DFT results

## MgTiIrRh (F-43m)
DFT-PBEsol results
formation energy: -0.7 eV/atom

## Rh6ZnGaSn4 (P6/mmm)
DFT-r2SCAN results
bulk modulus: 146 GPa

## FrAgF5 (C2/m), +2% isotropic strain within the (010) plane
DFT-PBEsol results
remark: without LO-TO splitting
highest zone-center phonon frequency: 593 cm-1

## La2PdSn3 (Cm)
DFT-PBEsol results
formation energy: -0.8 eV/atom

## CuBC4N4 (P-43m), +1.2% biaxial strain in the (111) plane
HISS results
calculated smallest direct gap: 5.606 eV

## Ta4Mo (P-1)
DFT-PBEsol results
volume: 17 Å³/atom

## zirconium disulfide (P63mc), ε_[11-20] = +2%, uniaxial
rVV10 results
calculated smallest direct gap: 1.297 eV

## NbCoPdSi2 (I-4m2)
TM results
formation energy: -0.5 eV/atom

## W2Co3Cu (R-3m), in the Nb2Co3Cu lattice
HSEsol results
remark: doubtful: the cells may be in different spin or electronic states, so their differences needn't come from the stated change
density of states within about 0.2 eV of the Fermi level: 0.387 states/eV per atom

## beta-cristobalite silica (I-42d), under biaxial strain of +1.6% in the (001) plane, other dimensions fixed
non-SCC DFTB (tight binding) results
energy relative to the unstrained cell: 1.099 meV/atom
mean in-plane stress, positive in tension: 0.769 GPa

## Ba2CuAu (R3m)
DFT-PBEsol results
elastic Debye temperature: 116.5 K

## Mg3PI3 (Pm)
DFT-r2SCAN results
remark: doubtful
hole mass (harmonic mean over directions): 0.699 m_e

## InAl2SeS2 (C2/m)
r²SCAN+D3(BJ) results
mean electron effective mass: 0.56 m_e

## Ca2YLuCo4Ge4 (C2/m)
PET-OMat-S (machine-learned potential) results
volume: 19 Å³/atom

## ordered Mg0.5Zn0.5Te (P-4m2)
r²SCAN+D4 results
remark: without LO-TO splitting
highest zone-center phonon frequency: 305 cm-1

## MnAl2S2Se2 (P1)
DFT (LDA) results
formation energy: -0.9 eV/atom

## CaLaAgSe3 (P21/m), in the CaLaAgTe3 lattice
HISS+SOC results
calculated band gap: 2.3 eV

## ordered Ta0.5Nb0.5W2Mo (P-4m2)
DFT-PBEsol results
phonon-limited resistivity at 300 K: 5 μΩ cm

## stannite CZTSe, -2% isotropic strain within the (110) plane
DFT-PBEsol results
lowest optical phonon at the zone centre (negative if imaginary): 51.78 cm⁻¹

## rock-salt thallium(I) chloride
DFT (LDA) results
hole mass (harmonic mean over directions): 0.344 m_e
shear modulus (Hill average): 8.51 GPa
Young's modulus (Hill average): 23.29 GPa
elastic constant C11: 66.94 GPa
elastic constant C12: 10.98 GPa
experiment: TlCl (CsCl structure, Pm-3m): hole mass 0.98 m_e (along perpendicular, polaron mass, X point); TlCl (CsCl type, Pm-3m): shear modulus 9.43 GPa (298 K, Hill average from single-crystal constants, ultrasonic pulse); TlCl (Pm-3m): Young's modulus 25 GPa

## Mg2CdZnS4 (Cm)
DFT (LDA) results
calculated smallest direct gap: 2.217 eV

## ScPd2Ag (P4/mmm)
DFT-PBEsol results
density of states within about 0.2 eV of the Fermi level: 0.326 states/eV per atom
mean Fermi velocity: 2.508 10⁵ m/s
shear modulus (Hill average): 61.32 GPa
Young's modulus (Hill average): 162.1 GPa
elastic constant C11: 210.2 GPa
elastic constant C12: 112.5 GPa

## TiTaC2 (P4mm)
PET-OMAD-S (machine-learned potential) results
formation energy: -0.9 eV/atom

## ordered Ga0.8Al0.2P0.6Sb0.4 (R3m)
r²SCAN+SOC results
formation energy: -0.4 eV/atom